Calculated properties

LaRu2As2 [#139], (100)-oriented surface, 4.2 Å thick film by PBEsol -> density of states N(E) averaged over approximately EF ± 0.2 eV 0.933 states/eV per atom
rutile TiO2 [P42/mnm] by PBEsol -> static εr 417.6; vs measured: static permittivity = 173 (rutile, single crystal, along the principal crystal axis)
ordered ZrSn0.5Ge0.5O4 [#121] by PBEsol -> mh* (harmonic average over directions) 2.014 m_e
ordered AlP0.5Sb0.125As0.375 [#160] by PBE (remark: doubtful: it includes the strain energy of another functional's geometry) -> energy relative to the composition-weighted average of Al2PAs and Al2PSb in their R3m forms 8.516 meV per atom